Simulation summary

Formula & Symmetry & Functional & Net magnetic moment [μB/atom] \\
\hline
LiPdGa$_{2}$ & Fm$\bar{3}$m & DFT (r2SCAN) & 0.0 \\